Computed values

Q: What does DFT (r2SCAN) give for Pt₃Sr₄Si (Pmm2)?
A: The shear modulus is 20.2 GPa, the Young's modulus is 53.3 GPa, the Poisson ratio is 0.32, the density is 7.26 g/cm³, the hydrostatic bulk modulus is 48.7 GPa and the universal anisotropy index is 0.17.

Q: What does DFT (r2SCAN) give for CuIr₂Fe (C2/m)?
A: The states at the Fermi level per eV per atom of its element (Fe 3d) is 0.71, the states at the Fermi level per eV per atom of its element (Ir 5d) is 0.78 and the states at the Fermi level per eV per atom of its element (Cu 3d) is 0.21.

Task: estimate the DFT (r2SCAN) result for Zn₂Cu₂Mg (R-3m).
Answer: width of hyperbolic range 0.00 eV and mean interband ε2 from 800 to 2500 nm 12

Q: What does hybrid DFT (HSE06) give for Sr₃NaSb₂H (Immm)?
A: The calculated least direct gap is 1.57 eV, the calculated band gap with spin-orbit coupling is 1.37 eV and the calculated least direct gap with spin-orbit coupling is 1.47 eV.

Q: What does r²SCAN+rVV10 give for BiY₆P₂Se₃ (C2/m)?
A: The nearest neighbours (Y–P) is 2.77 Å, the nearest neighbours (Y–Se) is 2.83 Å and the nearest neighbours (Y–Bi) is 3.00 Å.

Task: estimate the DFT (r2SCAN) result for Sr2Ca2Mg3 (Cmmm).
Answer: mean Bader charge (Sr) 1.12 e, mean Bader charge (Ca) 0.93 e and mean Bader charge (Mg) -1.37 e

Q: What does DFT (r2SCAN) give for HfTa2Sb (Cmcm)?
A: The elastic constant (C44) is 21.5 GPa, the elastic constant (C55) is 104 GPa and the elastic constant (C66) is 55.7 GPa.

Task: estimate the DFT (r2SCAN) result for Rh₉NiFe₂ (P4/mmm).
Answer: log moment slope with log volume 0.94 and hydrostatic bulk modulus 246 GPa

Q: What does r²SCAN+U give for Sc₂NiBiO₆ (R3)?
A: The field gradient Vzz (Bi) is 7.97 ×10²¹ V/m², the field gradient's asymmetry (Bi) is 0.00, the quadrupole coupling size (Bi) is 81.4 MHz, the highest NQR line (Bi) is 13.6 MHz, the field gradient Vzz (Ni) is 0.38 ×10²¹ V/m² and the field gradient's asymmetry (Ni) is 0.00.

Q: What does DFT (r2SCAN) give for FeNbSi (Cmcm)?
A: The mean Bader charge (Nb) is 1.05 e, the mean Bader charge (Fe) is -0.18 e and the mean Bader charge (Si) is -0.87 e.

Q: What does DFT (r2SCAN) give for La2CoZnIn (P4/mmm)?
A: The states at the Fermi level is 0.66 per eV per atom.

Task: estimate the DFT (r2SCAN) result for RuNb₂Si₂ (P4/mbm).
Answer: electrons per atom (filled shells, Nb 4d) 4.3, band centre from the Fermi level (filled shells, Nb 4d) -2.72 eV, electrons per atom (filled shells, Ru 4d) 7.4, band centre from the Fermi level (filled shells, Ru 4d) -2.96 eV, electrons per atom (filled shells, Si 3p) 2.7 and band centre from the Fermi level (filled shells, Si 3p) -4.21 eV